DFT results

cubic Ag3AsO4 (P-43n, No. 218) by vdW-DF3-opt1 => density of states N(E) averaged over approximately EF ± 0.4 eV 0.309 states/eV per atom
NbNiAl2 (P4/mmm), Si substituting for Al, 1 in 16 by r²SCAN+rVV10 => density of states N(E) averaged over approximately EF ± 0.4 eV 0.376 states/eV per atom
monoclinic Ru5PdGa6 (C2/m, No. 12), Pb replacing Ga (next to 6 Ga, 1 Pd and 7 Ru), 1 in 12 by r²SCAN+SOC => density of states N(E) averaged over approximately EF ± 0.4 eV 0.486 states/eV per atom
rhombohedral Ta3TiVC5 (R3m, No. 160) by r²SCAN+SOC => density of states N(E) averaged over approximately EF ± 0.4 eV 0.343 states/eV per atom
Zr6FeBi2 (P31m), Sb substituting for Bi, 1 in 6 by LDA (remark: doubtful: the cells may differ in a second way, such as a distortion that only some of them made, so their differences needn't come from the stated change) => density of states N(E) averaged over approximately EF ± 0.4 eV 0.977 states/eV per atom
AlB2-type VB2 (P6/mmm) by MS-B86bl => density of states N(E) averaged over approximately EF ± 0.4 eV 0.378 states/eV per atom
Ba2IrPtGe (P4/nmm), Ga substituting for Ge, 25% Ga by PBEsol => density of states N(E) averaged over approximately EF ± 0.4 eV 0.360 states/eV per atom
Mn6N (C2/m), neutral Mn vacancy, 28-atom cell by r2SCAN (remark: doubtful) => density of states N(E) averaged over approximately EF ± 0.4 eV 0.684 states/eV per atom, DOS spin polarization near EF 2.85 %, total magnetization of the cell 8.476 Bohr magnetons, highest spin magnetic moment among all atomic sites 2.767 Bohr magnetons
monoclinic PdTa2Te6 (C2/m, No. 12), neutral Ta vacancy defect, 27-atom cell by SCAN+rVV10 => density of states N(E) averaged over approximately EF ± 0.4 eV 0.402 states/eV per atom
tetragonal RhPdZnAl (P4mm, No. 99), Fe replacing Rh, 1 in 8 by r²SCAN+SOC => density of states N(E) averaged over approximately EF ± 0.4 eV 0.272 states/eV per atom
TiAl3-type Pd3In (I4/mmm, No. 139), Lu replacing Pd (site 1 of 2), 16.7% Lu by WC => density of states N(E) averaged over approximately EF ± 0.4 eV 0.406 states/eV per atom
trigonal Ru4IrCo9 (P3m1, No. 156), Mn replacing Co (site 2 of 9), 2.78% Mn by PBEsol => density of states N(E) averaged over approximately EF ± 0.4 eV 1.156 states/eV per atom, DOS spin polarization near EF -12.67 %, highest spin magnetic moment among all atomic sites 2.205 Bohr magnetons
hexagonal SiBi3O7 (P63, No. 173), neutral O vacancy defect (1-fold site), 44-atom cell by LDA => density of states N(E) averaged over approximately EF ± 0.4 eV 0.383 states/eV per atom
hexagonal Ti4SnC2Se (P-6m2, No. 187), neutral antisite Ti on the Sn sublattice, 32-atom cell by r2SCAN => density of states N(E) averaged over approximately EF ± 0.4 eV 0.506 states/eV per atom
ZrAgPdSn (F-43m) by PBEsol => density of states N(E) averaged over approximately EF ± 0.4 eV 0.406 states/eV per atom
tetragonal BaLaBi (I4/mmm, No. 139), neutral native La interstitial, 30-atom cell by vdW-DF => density of states N(E) averaged over approximately EF ± 0.4 eV 1.034 states/eV per atom
hexagonal NbB2, Cu replacing Nb, 1 in 8 by LDA => density of states N(E) averaged over approximately EF ± 0.4 eV 0.295 states/eV per atom
rhombohedral Ba2Pd3In (R-3m, No. 166), neutral antisite In on the Ba sublattice, 24-atom cell by r²SCAN+SOC => density of states N(E) averaged over approximately EF ± 0.4 eV 0.479 states/eV per atom
Fe3Co2Pt2Ni5 (Pmm2) by r2SCAN => density of states N(E) averaged over approximately EF ± 0.4 eV 0.575 states/eV per atom, DOS spin polarization near EF -50.49 %, highest spin magnetic moment among all atomic sites 3.275 Bohr magnetons
triclinic Sc3S4 (P-1, No. 2), Te replacing S (5-fold site), 1 in 16 by r²SCAN+D3(BJ) => density of states N(E) averaged over approximately EF ± 0.4 eV 0.321 states/eV per atom
orthorhombic Ti3TaMo8 (Immm, No. 71) by r2SCAN => density of states N(E) averaged over approximately EF ± 0.4 eV 0.737 states/eV per atom
tetragonal Pt9CuZn2 (P4/mmm, No. 123), Au replacing Zn, 12.5% Au by PBEsol => density of states N(E) averaged over approximately EF ± 0.4 eV 0.784 states/eV per atom
cubic Y2CoZn (Fm-3m, No. 225), neutral antisite Co on the Zn sublattice, 32-atom cell by EV93 => density of states N(E) averaged over approximately EF ± 0.4 eV 0.678 states/eV per atom, DOS spin polarization near EF 1.59 %, total magnetization of the cell 4.463 Bohr magnetons, highest spin magnetic moment among all atomic sites 1.239 Bohr magnetons
Mn2Pd3Ag6 (C2/m) by HSE06 => density of states N(E) averaged over approximately EF ± 0.4 eV 0.270 states/eV per atom, DOS spin polarization near EF -13.42 %, highest spin magnetic moment among all atomic sites 4.535 Bohr magnetons
trigonal Sr3Fe2CoO9 (P-3m1, No. 164), K replacing Sr (site 2 of 2), 1 in 9 by r²SCAN+rVV10 (remark: doubtful: the cells may differ in a second way, such as a distortion that only some of them made, so their differences needn't come from the stated change) => density of states N(E) averaged over approximately EF ± 0.4 eV 0.234 states/eV per atom, DOS spin polarization near EF -29.04 %, total magnetization of the cell 30.68 Bohr magnetons, highest spin magnetic moment among all atomic sites 3.086 Bohr magnetons
orthorhombic Sr2IrPt3Ge4 (C222, No. 21), Ba replacing Sr, 1 in 6 by rMS-RPBEl => density of states N(E) averaged over approximately EF ± 0.4 eV 0.467 states/eV per atom
tetragonal MnFeSn4 (I422, No. 97), Cr replacing Mn, 1 in 4 by r²SCAN+rVV10 => density of states N(E) averaged over approximately EF ± 0.4 eV 0.516 states/eV per atom, DOS spin polarization near EF -19.43 %, total magnetization of the cell 19.68 Bohr magnetons, highest spin magnetic moment among all atomic sites 3.370 Bohr magnetons
triclinic Ta2Mo3S5Se5 (P1, No. 1), Bi replacing Mo (next to 4 S and 2 Se), 1 in 6 by vdW-DF2 => density of states N(E) averaged over approximately EF ± 0.4 eV 0.447 states/eV per atom
triclinic TaMo3Se6Te2 (P1, No. 1), I replacing Te (next to 1 Mo and 2 Ta), 1 in 4 by r²SCAN+D3(BJ) => density of states N(E) averaged over approximately EF ± 0.4 eV 0.215 states/eV per atom
SrPt2CuSi2 (P-3m1) by HSE06 => density of states N(E) averaged over approximately EF ± 0.4 eV 0.263 states/eV per atom
monoclinic Mn3FeB4 (Pm, No. 6) by LDA (VWN) => density of states N(E) averaged over approximately EF ± 0.4 eV 0.660 states/eV per atom, DOS spin polarization near EF -2.41 %, highest spin magnetic moment among all atomic sites 1.717 Bohr magnetons
triclinic Ga6N2PAs3 (P1, No. 1) by PBEsol => density of states N(E) averaged over approximately EF ± 0.4 eV 0.078 states/eV per atom